| crystal | symmetry | system | functional | remark | result | measured |
|---|---|---|---|---|---|---|
| Zn3InGaO6 | R3m | at 6 GPa | WC | - | calculated smallest direct gap 1.187 eV | - |
| La3TiAl2O9 | P4/mmm | +3% biaxial strain in the (001) plane, other dimensions held | PBEsol | - | average nearest-neighbor distance ⟨d_NN⟩ 2.088 Å; smallest first-neighbour distance of aluminum 1.867 Å; maximum distance from Al to its first-shell neighbors 1.972 Å | - |
| Cs₂MnTe₂ | Ibam, orthorhombic | -4.5% uniaxial strain along [010], other dimensions held | SCAN | - | magnetic moment per atom 1.00 μ_B/atom | - |
| CaSi₂ | Fm-3m, cubic | - | vdW-DF | doubtful | avg. Fermi velocity v_F 5.277 10⁵ m/s | - |
| Si4C3Ge | Pm | +1% biaxial strain in the (001) plane | r2SCAN+D3(BJ)-ATM | - | density of electronic states g(E) within roughly 0.2 eV on either side of the Fermi level 0.106 states/eV per atom | - |
| MnNbRu₂ | Fm-3m, cubic | - | rSCAN | - | V/N 14.7 Å³/atom | - |
| C | R-3m, rhombohedral | -1.2% biaxial strain in the (0001) plane | vdW-DF2 | - | calculated band gap E_g 0.00 eV | unstrained C (diamond, Fd-3m): band gap 5.48 eV (0 K) |
| Al2TeSe | R3m | - | GW (G₀W₀@PBE) | - | calculated band gap E_g 1.57 eV | - |
| In3AlP4 | Cm | - | r2SCAN | - | density 4.236 g/cc; average nearest-neighbor distance ⟨d_NN⟩ 2.458 Å; cell parameter a 13.58 Å; unit cell dimension b 4.093 Å; c 7.095 Å; conventional unit-cell parameter β 99.97 degrees | - |
| rock salt SeSn | Fm-3m, cubic | - | PBEsol | doubtful | Debye temperature Θ_D from the average sound velocity 254.6 K | SeSn (orthorhombic distorted rock salt, Pnma): Debye temperature 188 K (300 K) |
| MnTiCl6 | - | sheet, -1.2% biaxial strain in its plane | PBE | - | electron affinity χ 5.48 eV | - |
| AlGa₃N₃P | P3m1, trigonal | - | PBEsol | - | V/N 13.2 Å³/atom | - |
| CdHgZnSe3 | P3m1 | - | PBE+D3(BJ) | - | single-crystal elastic constant C44 11.60 GPa; Hill-averaged Poisson ratio 0.380; polycrystalline longitudinal elastic wave velocity v_l 3.390 km s⁻¹; shear sound speed (polycrystalline) 1.493 km s⁻¹; Debye temperature Θ_D from the average sound velocity 166.1 K | - |
| AlAs₂Ga | Pmn2₁, orthorhombic | - | LDA | - | heat of formation -0.41 eV atom⁻¹ | - |
| AlLa₂O₆Ru | P4/mmm, tetragonal | - | rev-vdW-DF2 | - | magnetic moment per atom 0.04 μ_B/atom | - |
| Eu₄MgRh | F-43m, cubic | - | PBE+U | - | highest spin magnetic moment among all atomic sites 6.820 μB | - |